Simulation summary

According to PBEsol, Ge2TiSiO8 in Pmmm has an electron band mass of 0.77 mₑ.
At the r2SCAN level, Rb2KNaPb4Sb4 in Cm (remark: doubtful) shows an electron band mass of 0.24 mₑ.
According to r2SCAN, BiSb3TeS5 in Pm has an electron band mass of 0.28 mₑ.
According to TASK, SrSiO3 in R-3m has an electron band mass of 0.48 mₑ.
According to r2SCAN+D3(BJ), a sheet of Bi2Sb2STe5 in P2/m (1 layer) has an electron band mass of 0.12 mₑ.
At the PBEsol level, KH2MnPO5 in Pmn21 (remark: not the ground state; doubtful: two programs disagree under PBEsol) shows an electron band mass of 4.15 mₑ.
At the mBEEF level, LiTaCoGa in F-43m shows an electron band mass of 3.14 mₑ.
According to HSE06+D3, AlPSiS in P3m1 has an electron band mass of 0.55 mₑ.
At the PBEsol level, K2HfH6 in P-62m shows an electron band mass of 1.28 mₑ.
According to GFN1-xTB (tight binding), silver cadmium iodide in I-42m has an electron band mass of 0.55 mₑ.
At the PBEsol level, CsKS2 in P-62m shows an electron band mass of 0.53 mₑ.
According to PBEsol, Li2AlGaTe4 in I-4 has an electron band mass of 0.49 mₑ.
At the PBEsol level, BeAg2SnTe4 in I-4 shows an electron band mass of 0.18 mₑ.
According to r2SCAN, CdSnZn2Te4 in I-4 has an electron band mass of 0.23 mₑ.
At the rev-vdW-DF2 level, Al5InGa2Te2Se6 in Pm (remark: doubtful) shows an electron band mass of 0.37 mₑ.
At the mTASK level, Si2SeS in P1 shows an electron band mass of 0.33 mₑ.
According to LDA, BeCdSn2P4 in I-4 (remark: doubtful) has an electron band mass of 0.09 mₑ.
According to r2SCAN+D3(BJ), CaCdV2O7 in C2 has an electron band mass of 2.13 mₑ.
At the mBJ level, Zn4As5P3 in P1 shows an electron band mass of 0.54 mₑ.
At the r2SCAN level, Ca2MgSbBi in Cmc2_1 shows an electron band mass of 0.31 mₑ.
According to rVV10, ZrGeSSe3 in Cmc2_1 (remark: doubtful) has an electron band mass of 0.44 mₑ.
At the PBEsol level, yttrium(III) selenide in C2/c shows an electron band mass of 0.34 mₑ.
At the r2SCAN+rVV10 level, In3Ga3SSe5 in Cm shows an electron band mass of 0.15 mₑ.
According to PBEsol, NaLiTeF6 in P312 has an electron band mass of 1.69 mₑ.